Calculated properties

one Mg atom on free-standing monolayer 1H-WSe2 with one Se vacancy in the upper face, at the transition state for passing through | r2SCAN+rVV10 (remark: the top is a crossing of two electronic states) | E_def of the sheet: 5.62 eV
reaction Mo((CH3)3CN)2(N(CH3)2)2* + O* → Mo((CH3)3CN)2(CH3NCH2)(N(CH3)2)* + OH* on Mo(110) | r2SCAN+rVV10//rev-vdW-DF2 (remark: this method puts whole depositions too far uphill) | reaction energy relative to isolated adsorbed species, without coadsorbate interactions: 0.21 eV
gas-phase EI fragmentation pathway POBr₃ + e⁻ → PBr₃ + O⁺ + 2e⁻ | PBE0-D3(BJ)//ωB97X-D3(BJ) (remark: not checked against measurements) | Eth (thermochemical, 0 K): 18.83 eV
an isolated pair of neutral Cl and Sc atoms, lowest electronic state found, positive if the Sc end is positive | scalar-relativistic r2SCAN | dipole at 1.6 Å internuclear separation: 0.86 D | dipole at 1.8 Å internuclear separation: 0.96 D | dipole at 2 Å internuclear separation: 2.60 D
dissociation of adsorbed Al(CH₃)Cl into adsorbed Al(CH₃) and Cl on Rh(211) | optB88-vdW//rev-vdW-DF2 (remark: this method puts whole depositions too far uphill) | reaction energy relative to isolated adsorbed species, without coadsorbate interactions: -0.53 eV
gaseous MoCpMe(CO)3, name: tricarbonyl(cyclopentadienyl)(methyl)molybdenum | binary-encounter-Bethe (BEB) theory on Hartree-Fock orbitals with an ωB97M-V threshold (remark: not checked against measurements; Hartree-Fock's electronic state may differ from DFT's) | peak value of the total electron ionisation cross-section Q_ion: 25.9 Å² | energy of the electron-impact ionisation cross-section maximum: 81 eV
a 6-atom Al cluster on bare MgO(100), lowest flat-lying form | r2SCAN+rVV10 | closest Al···Al contact within the cluster: 2.74 Å | distance to the nearest surface O atom: 1.96 Å | total Bader charge of the cluster: 0.58 e | net spin magnetization of the cluster by Hirshfeld partitioning: 0.0 Bohr magnetons | cluster adhesion energy referenced to the unrelaxed gas-phase cluster in its supported shape (positive means bound): 5.14 eV
monoclinic ZrO₂(-111), hydroxylated (4.5 bridging OH per nm²), reaction [C4H8O]H* + Hf(NMe2)4 → [C4H8O]Hf(NMe2)3* + HNMe2 (Hf(NMe2)4 = tetrakis(dimethylamido)hafnium) at a full inhibitor layer of butanal (bound by butanal + H* → C4H9O*; 3.0 per nm²), 1.33 nm² cell | HSE06-D3(BJ)//r2SCAN+rVV10 (remark: not checked against measurements) | adsorbed-product state energy with respect to the isolated reactants: -1.16 eV | reaction energy to the fully separated products, referenced to the separated reactants: -0.52 eV